r2SCAN molecular dynamics gives one impact of a neutral 25 eV Ar atom on Cl-exchanged α-quartz SiO<sub>2</sub>(0001) (9.7 geminal silanols per nm², 9.7 OH→Cl exchanges per nm²) (perpendicular impact on a slab at 0 K, lateral offsets of 1.93 Å from Cl lying 0.7 Å above the uppermost host atom and 0.54 Å from O lying 1.4 Å below it, depth positive below that atom) (remark: one trajectory, not a mean) a shortest projectile–atom distance in the 39.6 fs snapshot of 1.68 angstrom, a shortest projectile–atom distance in the 116.7 fs snapshot of 2.41 angstrom, a shortest projectile–atom distance in the 228.9 fs snapshot of 2.87 angstrom, a shortest projectile–atom distance in the 354.8 fs snapshot of 2.78 angstrom and a shortest projectile–atom distance in the 518.5 fs snapshot of 2.78 angstrom.

r2SCAN molecular dynamics gives one impact of a neutral 50 eV Ar atom on bare Cu(111) surface (θ<sub>i</sub> = 75° from the normal, impact parameters b<sub>1</sub> = 1.68 Å and b<sub>2</sub> = 0.98 Å (both top-layer Cu), T<sub>s</sub> = 0 K, depth = 0 at the topmost host atom, negative above) (remark: one trajectory, not a mean) a shortest projectile–atom distance in the 25.9 fs snapshot of 3.14 angstrom, a shortest projectile–atom distance in the 30.1 fs snapshot of 3.07 angstrom, a shortest projectile–atom distance in the 59.7 fs snapshot of 1.89 angstrom, a shortest projectile–atom distance in the 74.4 fs snapshot of 1.72 angstrom, a shortest projectile–atom distance in the 85.8 fs snapshot of 2.15 angstrom and a shortest projectile–atom distance in the 115.9 fs snapshot of 3.17 angstrom.

r2SCAN molecular dynamics predicts that one impact of a neutral 50 eV Ne atom on bare Si(100), with buckled dimers (p(2×2)) (incident along the normal, on a line that passes 1.79 Å from Si at the top and 0.84 Å from Si 1.4 Å below the top, slab at 0 K, depths below the host's highest atom, negative above it) (remark: one trajectory, not a mean) has a shortest projectile–atom distance in the 17.9 fs snapshot of 1.22 angstrom, a shortest projectile–atom distance in the 19.4 fs snapshot of 1.26 angstrom, a shortest projectile–atom distance in the 47.3 fs snapshot of 1.84 angstrom, a shortest projectile–atom distance in the 101.3 fs snapshot of 1.92 angstrom, a shortest projectile–atom distance in the 299.3 fs snapshot of 2.50 angstrom and a shortest projectile–atom distance in the 542.3 fs snapshot of 2.74 angstrom.

r2SCAN molecular dynamics predicts that one impact of a neutral 5 eV F atom on fluorinated monoclinic HfO2(-111), with 18.3 F per nm² (incident along the normal, aimed at a point 0.1 Å from the highest Hf atom, on a line that passes 0.54 Å from F 1.8 Å above the top and 0.10 Å from Hf at the top, slab at 0 K, depths below the host's highest atom, negative above it) (remark: one trajectory, not a mean) has a shortest projectile–atom distance in the 1.3 fs snapshot of 2.81 angstrom, a shortest projectile–atom distance in the 10.1 fs snapshot of 2.19 angstrom, a shortest projectile–atom distance in the 19 fs snapshot of 1.60 angstrom, a shortest projectile–atom distance in the 23.7 fs snapshot of 1.45 angstrom, a shortest projectile–atom distance in the 35.1 fs snapshot of 1.93 angstrom and a shortest projectile–atom distance in the 54.6 fs snapshot of 2.57 angstrom.

r2SCAN molecular dynamics gives one impact of a neutral 15 eV Ar atom on W(110) loaded with 14.2 F per nm², starting from the bare surface (incident along the normal, aimed at a point 0.1 Å from the middle of the widest gap between the top atoms, on a line that passes 1.92 Å from F 1.6 Å above the top and 1.74 Å from F 1.2 Å above the top, slab at 0 K, depths below the host's highest atom, negative above it) (remark: one trajectory, not a mean) a shortest projectile–atom distance in the 1.3 fs snapshot of 3.26 angstrom, a shortest projectile–atom distance in the 8.9 fs snapshot of 2.77 angstrom, a shortest projectile–atom distance in the 16.6 fs snapshot of 2.36 angstrom, a shortest projectile–atom distance in the 24.4 fs snapshot of 2.09 angstrom, a shortest projectile–atom distance in the 35 fs snapshot of 2.00 angstrom and a shortest projectile–atom distance in the 41.5 fs snapshot of 1.84 angstrom.

r2SCAN molecular dynamics predicts that one impact of a neutral 25 eV Ar atom on WSe<sub>2</sub> monolayer (perpendicular incidence, nominal impact point 0.1 Å from the midpoint of the top layer's widest interatomic gap, incidence axis 1.81 and 1.94 Å from Se atoms in that layer, T<sub>s</sub> = 0 K, depth zero at the host's topmost atom and increasing into the bulk) (remark: one trajectory, not a mean) has a shortest projectile–atom distance in the 1.2 fs snapshot of 3.87 angstrom, a shortest projectile–atom distance in the 7.1 fs snapshot of 3.31 angstrom, a shortest projectile–atom distance in the 13.1 fs snapshot of 2.79 angstrom, a shortest projectile–atom distance in the 19.2 fs snapshot of 2.35 angstrom, a shortest projectile–atom distance in the 26.1 fs snapshot of 2.05 angstrom and a shortest projectile–atom distance in the 27.7 fs snapshot of 2.02 angstrom.

r2SCAN molecular dynamics predicts that one impact of a neutral 25 eV Xe atom on GaN(0001), with three Cl for every four top Ga atoms (incident along the normal, on a line that passes 1.42 Å from Cl 1.8 Å above the top and 0.16 Å from Ga 0.1 Å below the top, slab at 0 K, depths below the host's highest atom, negative above it) (remark: one trajectory, not a mean) has a shortest projectile–atom distance in the 1.3 fs snapshot of 4.09 angstrom, a shortest projectile–atom distance in the 11.6 fs snapshot of 3.51 angstrom, a shortest projectile–atom distance in the 22.3 fs snapshot of 2.94 angstrom, a shortest projectile–atom distance in the 33.1 fs snapshot of 2.48 angstrom, a shortest projectile–atom distance in the 46.7 fs snapshot of 2.31 angstrom and a shortest projectile–atom distance in the 62.3 fs snapshot of 2.55 angstrom.

r2SCAN molecular dynamics predicts that one impact of a neutral 25 eV Ar atom on adsorbate-free α-Al<sub>2</sub>O<sub>3</sub>(0001) (incident along the normal, aimed at a point 0.1 Å from the highest Al atom, on a line that passes 0.10 Å from Al at the top and 1.61 Å from O 0.1 Å below the top, slab at 0 K, depths below the host's highest atom, negative above it) (remark: one trajectory, not a mean) has a shortest projectile–atom distance in the 87.6 fs snapshot of 3.07 angstrom, a shortest projectile–atom distance in the 108.6 fs snapshot of 3.34 angstrom, a shortest projectile–atom distance in the 129.6 fs snapshot of 3.68 angstrom, a shortest projectile–atom distance in the 150.6 fs snapshot of 3.93 angstrom and a shortest projectile–atom distance in the 171.6 fs snapshot of 4.35 angstrom.